{"formula": "amorphous mixed oxide of indium, gallium and zinc in the atomic proportions 1:3:6", "case": "O atom (neighbours Ga at 1.89 Å (which has 5 O), Zn at 1.95 Å (4 O), Zn at 2.12 Å (4 O), Ga at 2.17 Å (4 O); 2.84 Å from the defect) at an O vacancy with one H 2.4 Å away (charge 0; as H on metal; the missing O was bonded to 1 Ga and 2 Zn; the metals nearest to the vacant site are Zn at 1.6 Å, Ga at 1.8 Å, Ga at 2.7 Å, Zn at 2.9 Å and Zn at 3.4 Å)", "xc": "LAK on r2SCAN geometries", "remark": "a learned potential made the glass; this form is never the stable one in HSE06", "net s spin on the atom (in its PAW sphere) [electrons]": 0.007, "net p spin on the atom (in its PAW sphere) [electrons]": 0.068}
{"formula": "HfZrO₄", "sg": "Pc", "case": "pair made of substitutional N on the O site and substitutional Sr on the Hf site, polar orthorhombic phase, Hf and Zr in alternate (001) planes, charge +2, spin 1/2, on the O site with 2 Hf and 1 Zr at a mean 2.11 Å, about C1 symmetry, nucleus: N with 2 O at 1.32 to 1.35 Å, 1 Zr at 2.23 Å, 1 Sr at 2.53 Å and 1 Hf at 2.65 Å, part of the defect and with the most spin", "xc": "HSE06", "isotropic ¹⁴N hyperfine coupling a [MHz]": 35.5, "axial ¹⁴N hyperfine coupling b (A∥ = a + 2b) [MHz]": 35.3, "quadrupole coupling eQVzz/h of ¹⁴N [MHz]": 4.82, "field-gradient asymmetry η": 0.30, "net spin on the atom (in its Voronoi cell) [electrons]": 0.571, "net s spin on the atom (in its PAW sphere) [electrons]": 0.019}
{"formula": "quartz (SiO₂)", "sg": "P3₂21", "case": "pair made of substitutional Ga on the Si site and substitutional S on the O site, charge +2, spin 1/2, about C1 symmetry, nucleus: S with 1 O at 1.58 Å and 1 Si at 2.35 Å, part of the defect and with the most spin", "xc": "PBEsol on HSE06 geometries", "net spin on the atom (in its Voronoi cell) [electrons]": 0.657}
{"formula": "rutile SnO2", "sg": "P42/mnm", "case": "Bi on Sn's site, charge 0, spin 1/2, about D2h symmetry, nucleus: O with 2 Sn at 2.05 Å and 1 Bi at 2.18 Å, 2.18 Å from the atom with the most spin, mean of 4 alike", "xc": "DD-PBE0 on HSE06 geometries", "isotropic ¹⁷O hyperfine coupling a [MHz]": -74.1, "axial ¹⁷O hyperfine coupling b (A∥ = a + 2b) [MHz]": -18.6, "quadrupole coupling eQVzz/h of ¹⁷O [MHz]": 6.72, "net spin on the atom (in its Voronoi cell) [electrons]": 0.112}
{"formula": "amorphous mixed oxide of indium, gallium and zinc in the atomic proportions 5:1:3", "case": "H atom (of a hydroxyl; nearest O at 0.969 and 2.39 Å; its O has In at 2.10 Å (which has 5 O), In at 2.23 Å (6 O)) at interstitial H (charge -1; as a hydroxyl; nearest metals In at 2.5 Å, In at 2.6 Å, In at 2.6 Å, Ga at 2.7 Å and Zn at 3.0 Å)", "xc": "r2SCAN", "remark": "such values missed their lab check, which had only other elements; a learned potential made the glass; it may ionize in a larger cell; metals trap two of the electrons, and in HSE06 such forms are almost never as stable as charge +1", "quadrupole coupling C_Q of ²H [MHz]": 0.292, "field-gradient asymmetry η": 0.01}
{"formula": "Ni(cyclo[CCHCHCHCH])Cp adsorbed on Al-terminated Ni2Al3(10-11)", "xc": "rev-vdW-DF2", "remark": "this method missed its lab check", "formation energy (against Ni(s), CH4(g) and H2(g)) [eV]": 9.04}
{"formula": "(0001)-oriented α-Al₂O₃ with a hydroxylated surface (15.3 bridging OH sites/nm²)", "case": "band of the antisymmetric Mo-F stretch of F bonded to Mo (mixed with the bend of OH bonded to two Al; the higher in wavenumber of 2 such; 2 modes per cell) at the reacting site after the step O-H* + MoF6 → O-MoF5* + HF, cell covering 1.4 square nanometres", "xc": "PBEsol", "remark": "not checked against measurements; the product may have lower forms; less sure, as it couples to atoms that were held", "infrared intensity (per cell, field normal to the surface) [km/mol]": 5.9}
{"formula": "In/Mo co-substituted rutile TiO₂ (2 In and 1 Mo per 16 f.u., each replacing one Ti)", "case": "stress-free P1 cell, most stable atomic arrangement found, axes from the ideal rutile unit cell (a ≤ b)", "xc": "LDA", "remark": "not checked against measurements; the rutile cell can't hold a distortion that may lower it", "lattice constant a [Å]": 4.594, "lattice constant b [Å]": 4.610, "lattice constant c [Å]": 2.966, "volume per formula unit [Å³]": 31.41, "largest deviation of a cell angle from 90° [degrees]": 0.6}
{"formula": "reactant complex of the gas-phase abstraction Ni(dmap)2 + CH3 → Ni(CH3N(CH3)CH2C(CH3)O)(dmap) + CH4", "case": "doublet; dmap: 1-dimethylamino-2-propoxide", "xc": "PBE0-D3(BJ)//ωB97X-D3(BJ)", "remark": "not checked against measurements", "enthalpy at 298 K relative to the separated reactants [kJ/mol]": -51.3}
{"formula": "bare Mo(110)", "case": "C atom (bonded to H, 2 C and Hf; one of 7 alike) of intact adsorbed Hf(MeCp)2Me(OMe), coverage 0.65 per nm²", "xc": "RPBE ΔSCF on r2SCAN+rVV10 geometries", "remark": "its lab check passed, but had no case like this; partly dissociated, with a bond stretched by over 18%; at best metastable, as a reacted form is lower", "core-level C 1s binding energy (from the Fermi level, calibrated to one measured line) [eV]": 284.71}
{"formula": "AlH(CH₃)₂* on Al-terminated Al₃Ta(110) precovered by CH₃O* at 8.6 nm⁻²", "case": "1.4 nm² of surface per periodic cell", "xc": "rev-vdW-DF2", "remark": "the layer has a lower arrangement that the search missed; a rough estimate, and no saddle; the path's top lies elsewhere", "energy to press the molecule through the layer, relative to the gas [eV]": 0.82}
{"formula": "silicon-doped GaP (F-43m) with a dopant concentration of 7.7×10²⁰ atoms/cm³ (3.12% of the phosphorus replaced)", "case": "periodic dopants in charge state q = 0, undoped lattice parameters from r2SCAN, w/o SOC", "xc": "LAK on r2SCAN geometries", "remark": "the same calculation in HSE06 missed its lab check", "calculated change in the band gap (undoped host with as many holes in jellium) [eV]": 0.021, "optical effective mass (undoped host with as many holes in jellium) [m_e]": 0.489, "unscreened plasma energy (undoped host with as many holes in jellium) [eV]": 1.48}
{"formula": "rhombohedral YOF", "case": "substitutional Ca on the Y site", "xc": "r2SCAN", "Bader charge of the Ca atom (defect charge +2) [e]": 1.64, "Bader charge of the Ca atom (defect charge -1) [e]": 1.63}
{"formula": "InGaZnO₄ (amorphous, surface OH: 6.9 nm⁻²)", "case": "loss peak (mostly the O-H stretch of OH bonded to Ga and In; the higher in wavenumber of 2 such) in the infrared difference spectrum (after less before, reacting groups only, field normal to the surface, 20 cm-1 line width) of the step O-H* + O-AlCl2* → (O)2AlCl* + HCl (earlier: AlCl3 monomer binds at O-H and loses Cl as HCl), cell covering 1.2 square nanometres", "xc": "r2SCAN+rVV10", "remark": "such values missed their lab check in r2SCAN+rVV10; one small patch, and a learned potential made the glass; other bonds also changed, which the equation doesn't show; the product may have lower forms", "harmonic wavenumber [cm-1]": 3773}
{"formula": "vapor-phase reaction of SiH(CH₃)₃ with SiH₃N(CH₃)₂ to form SiH(CH₃)₂(N(CH₃)₂) and SiH₃CH₃", "xc": "r2SCAN-D4//ωB97X-D3(BJ)", "remark": "not checked against measurements", "activation enthalpy at 298 K (from separated reactants, singlet path) [kJ/mol]": 185.4}
{"formula": "cubic GaAs", "case": "pair made of substitutional Cu on the Ga site and Ga on the As site, global-minimum configuration found for each charge state", "xc": "r2SCAN", "relaxation volume (charge -2, Fermi level at the valence band top) [Å³]": -0.7, "relaxation volume (charge -2, Fermi level at the conduction band bottom) [Å³]": -36.2, "slope of the formation energy with tensile biaxial strain in the (001) plane (charge -2, Fermi level at the valence band top) [meV/%]": 4, "slope of the formation energy with tensile strain under uniaxial stress along [110] (charge -2, Fermi level at the valence band top, minimum over orientations) [meV/%]": -43, "slope of the formation energy with tensile strain under uniaxial stress along [110] (charge -2, Fermi level at the valence band top, maximum over orientations) [meV/%]": 47}